Calculated properties

Calculations on low quartz (O2Si) with PBE+D3(BJ) (remark: doubtful: it includes the strain energy of another functional's geometry) yield a total-energy difference E − E_C2/c of -9.87 meV atom⁻¹.